Calculated properties

cinnabar-type mercury selenide (P3_221), Mo at the Hg position (MoHg), 1 out of 12 by DFT (LDA) (remark: doubtful: the moment doesn't fit the electron count, so bands are partly filled on this k-mesh) => total magnetization of the cell 2.222 μB, largest local magnetic moment (spin contribution) 2.119 μB